First-principles data

When triclinic GaAg2YS4 in P1, #1 is calculated with HSE, the calculated smallest direct band-gap energy Eg,dir is 1.76 eV and the calculated Eg (with SOC) is 1.76 eV.

When tetragonal V2LaGe2 in I4/mmm, #139 is calculated with r²SCAN, the NN V–Ge separation is 2.57 Å and the NN La–Ge separation is 3.18 Å.

When triclinic V3SeI7 in P1, #1 is calculated with r2SCAN+U+rVV10, the enthalpy of formation is -0.6 eV/atom.

When ZrZn8 in I4/mmm is calculated with r²SCAN, the CIELAB lightness is 83, the color coordinate a* is 0.00, the CIELAB b* is 0.00 and the colour coordinate C* (CIELAB) is 0.00.

We ran r²SCAN on orthorhombic HfSc4P5 in Immm, #71 and found that its single-crystal elastic constant C44 is 63.7 GPa, its single-crystal elastic constant C55 is 107 GPa and its single-crystal elastic constant C66 is 64.0 GPa.

We ran HSE on triclinic C26H34N2O4 in P-1, #2 and found that its calculated band gap is 3.0 eV.

When monoclinic Ti3MgLa2Ca2O12 in P2_1/c, #14 is calculated with HSE, the calculated band gap is 3.5 eV.

When trigonal CrAcTeO6 in P312, #149 is calculated with r2SCAN+U, the NN Te–O separation is 1.93 Å, the NN Cr–O separation is 1.99 Å and the NN Ac–O separation is 2.53 Å.

When monoclinic TlNa3K2I6 in C2/m, #12 is calculated with r2SCAN+rVV10, the 3p-projected electron count per K site in the occupied bands is 6.0, the mean energy of the filled potassium 3p states measured from the valence band edge is -12.98 eV, the 6s-projected electron count per Tl site in the occupied bands is 2.0, the mean energy of the filled thallium 6s states measured from the valence band edge is -3.87 eV, the 6p-projected electron count per Tl site in the occupied bands is 1.0 and the 5p-projected electron count per I site in the occupied bands is 5.6.

We ran r2SCAN + SOC on tetragonal SnGaAgSe4 in I-4, #82 and found that its ΔSO is 0.27 eV, its spin-orbit-induced spin splitting in the valence band is 0.00 meV, its valence-band spin-splitting constant is 0.08 eV Å and its spin-splitting energy ΔE (CB) is 0.00 meV.

We ran r2SCAN + SOC on monoclinic MoBiO4F in P2_1/c, #14 and found that its spin-orbit-induced spin splitting in the valence band is 0.00 meV, its valence-band spin-splitting constant is 0.00 eV Å, its spin-splitting energy ΔE (CB) is 0.00 meV and its linear spin-splitting coefficient of the conduction band is 0.00 eV Å.

When orthorhombic Ni2LaSi in Cmcm, #63 is calculated with r²SCAN, the enthalpy of formation is -0.6 eV/atom.

When tetragonal Ru3Nb2Ca in P4/mmm, #123 is calculated with r²SCAN, the incompressibility is 142 GPa.

When triclinic C5H11Cl2O3V in P-1, #2 is calculated with r2SCAN+rVV10, the single-crystal elastic constant C44 is 8.0 GPa, the single-crystal elastic constant C55 is 10.9 GPa, the single-crystal elastic constant C66 is 6.9 GPa, the single-crystal elastic constant C14 is -0.8 GPa, the single-crystal elastic constant C15 is -1.6 GPa and the single-crystal elastic constant C16 is -1.7 GPa.

We ran r²SCAN on cubic NbPa3K4O12 in Im-3m, #229 and found that its electron effective mass m* is 11.00 m_0.

When hexagonal Al3Pd2Sc in P6/mmm, #191 is calculated with r²SCAN, the plasma energy ħω_p is 5.08 eV, the root mean square (RMS) electron velocity on the Fermi surface is 6.58 ×10⁵ m/s, the figure of merit ρ0λ is 13.7 ×10⁻¹⁶ Ω m², the smallest principal plasma frequency is 4.78 eV, the ωp,max is 5.62 eV and the product of resistivity and electron mean free path along the most favourable axis is 12.2 ×10⁻¹⁶ Ω m².

When tetragonal Ga5CuRu4 in P4/mmm, #123 is calculated with r²SCAN, the CIELAB lightness is 70, the color coordinate a* is 0.00, the CIELAB b* is -3 and the colour coordinate C* (CIELAB) is 3.

We ran r²SCAN on Sc2CrAgC in P4/mmm and found that its cell volume per atom is 16 Å3/atom.

When monoclinic CaPH in P2_1/m, #11 is calculated with r²SCAN, the effective hole mass mh parallel to [10−1] is 0.44 m_0, the mh* (∥ b) is 0.44 m_0 and the hole effective mass at 22° from [101] is 0.52 m_0.

When tetragonal Sn4AlMg3Ba2 in P-4m2, #115 is calculated with r²SCAN, the single-crystal elastic constant C11 is 61.2 GPa, the single-crystal elastic constant C12 is 38.0 GPa, the single-crystal elastic constant C13 is 25.3 GPa, the single-crystal elastic constant C33 is 79.6 GPa, the single-crystal elastic constant C44 is 29.3 GPa and the single-crystal elastic constant C66 is 21.6 GPa.

When rhombohedral Sc2Zn2O5 in R3m, #160 is calculated with r²SCAN, the effective mass of electrons in the (001) plane is 0.52 m_0 and the me*[001] is 46 m_0.

We ran r2SCAN+U on monoclinic MoMg2Na3O6 in C2/m, #12 and found that its me* along a is 2.1 m_0 and its electron effective mass me* along the b direction is 15 m_0.

We ran r²SCAN on hexagonal SnAl3Ga2Sr5 in P-6m2, #187 and found that its mean imaginary part of the interband dielectric function from 800 to 2500 nm is 21.

We ran r2SCAN+rVV10 on monoclinic C6H3N5 in P2_1/c, #14 and found that its Bader volume averaged over C sites is 10.0 Å^3, its Bader volume averaged over H sites is 5.7 Å^3 and its Bader volume averaged over N sites is 14.9 Å^3.

When triclinic Cr4Mn5O12 in P-1, #2 is calculated with r2SCAN+U, the single-crystal elastic constant C11 is 265 GPa, the single-crystal elastic constant C12 is 157 GPa, the single-crystal elastic constant C13 is 113 GPa, the single-crystal elastic constant C22 is 229 GPa, the single-crystal elastic constant C23 is 150 GPa and the single-crystal elastic constant C33 is 263 GPa.

We ran r2SCAN+rVV10 on C12H16N2O4S2 in P21 and found that its 2p-projected electron count per C site in the occupied bands is 2.7, its mean energy of the filled carbon 2p states measured from the valence band edge is -5.32 eV, its 1s-projected electron count per H site in the occupied bands is 0.6, its mean energy of the filled hydrogen 1s states measured from the valence band edge is -6.06 eV, its 2p-projected electron count per O site in the occupied bands is 4.7 and its mean energy of the filled oxygen 2p states measured from the valence band edge is -3.86 eV.

We ran r²SCAN on orthorhombic PtMg4Y in Pmma, #51 and found that its 4d-projected electron count per Y site in the occupied bands is 2.5, its occupied Y 4d band centre relative to EF is -1.47 eV, its 5d-projected electron count per Pt site in the occupied bands is 9.4 and its occupied Pt 5d band centre relative to EF is -3.59 eV.

When tetragonal SrAs4 in P4_12_12, #92 is calculated with r2SCAN+rVV10, the B/G ratio is 3.17, the vl is 3.33 km/s, the shear sound velocity is 1.57 km/s, the average speed of sound is 1.77 km/s, the TD is 170 K and the minimum lattice contribution to the thermal conductivity is 0.38 W/m-K.

When monoclinic TiCuAgTe3 in C2/m, #12 is calculated with HSE, the calculated smallest direct band-gap energy Eg,dir is 0.71 eV, the calculated Eg (with SOC) is 0.45 eV and the calculated spin-orbit-corrected direct band-gap energy is 0.63 eV.

When hexagonal Sc2S3O9 in P6_3/m, #176 is calculated with r²SCAN, the magnitude of e²qQ/h at the S site is 37.6 MHz and the highest NQR transition frequency for S is 18.8 MHz.

We ran r²SCAN on hexagonal In3Pd2Ti3 in P-62m, #189 and found that its total magnetic moment per atom is 0.1 μB per atom.

We ran r2SCAN+U+rVV10 on monoclinic MnCuRb2I6 in Cm, #8 and found that its Cu spin moment magnitude (with SOC) is 0.21 Bohr magnetons, its Mn spin moment magnitude (with SOC) is 4.41 Bohr magnetons and its total spin moment (SOC included) is 4.07 μB per formula unit.